Computed values

Q: What does PBEsol give for rocksalt indium nitride (remark: doubtful: the gap is so narrow that the bands may be crossed or inverted)?
A: The computed bandgap is 0.0 eV.
Experiment gives InN (P63mc) a band gap of 0.7 eV (300 K, direct).

Q: What does PBE give for Lu2MgS4 thiospinel?
A: The computed bandgap is 1.9 eV.

Q: What does HSE06 give for monoclinic CuKH2O2 (space group No. 5) (at p = 5 GPa)?
A: The computed bandgap is 4.3 eV.

Task: estimate the HSE06@PBE result for wurtzite ZnSe (space group P63mc) (at 2 GPa).
Answer: computed bandgap 2.5 eV
When ZnSe (wurtzite, P63mc) at ambient pressure is measured, the band gap is 2.83 eV.

Q: What does PBE give for La2Lu2Si3 (space group P-6m2) (at 1.5 GPa)?
A: The computed bandgap is 0.0 eV.

Task: estimate the PBEsol result for tetragonal Hf2TiC2N (space group No. 107) (uniaxial [110] strain of -3%).
Answer: computed bandgap 0.0 eV

Task: estimate the PBE0@PBE result for cubic LiBaF3 (lithium barium fluoride) (space group No. 221).
Answer: computed bandgap 9.7 eV
Measurements on it find a band gap of 9.8 eV.

Q: What does PBE give for tetragonal intermetallic Fe4CoPt3 (space group No. 139)?
A: The computed bandgap is 0.0 eV.

Task: estimate the PBEsol result for hexagonal Ti3C2Ge (space group No. 194) (uniaxial [1-100] strain of -3%).
Answer: computed bandgap 0.0 eV
Experiment gives unstrained Ti3C2Ge (MAX phase, P63/mmc) a band gap of 0 eV (a metal, no gap).

Task: estimate the PBEsol result for CaC2-type barium peroxide (+0.8% isotropic strain within the (100) plane).
Answer: computed bandgap 2.1 eV

Task: estimate the HSE06+D3(BJ) result for monoclinic AlIn5P2As4 (space group No. 8).
Answer: computed bandgap 0.8 eV

Q: What does LDA give for ZrRh3 (space group Pm-3m) (on the lattice of VRh3)?
A: The computed bandgap is 0.0 eV.

Q: What does HSE03 give for a sheet of InTe?
A: The computed bandgap is 1.8 eV.

Task: estimate the LDA result for Zn2HfSnO6 (space group R3) (+2.4% biaxial strain in the (11-20) plane, other dimensions held).
Answer: computed bandgap 2.6 eV

Task: estimate the PBEsol result for monoclinic iron niobium selenide (FeNbSe4) (space group No. 10) (at p = 2 GPa).
Answer: computed bandgap 0.0 eV

Q: What does PBEsol give for Li2ThN2 (space group P-3) (at 3 GPa)?
A: The computed bandgap is 2.1 eV.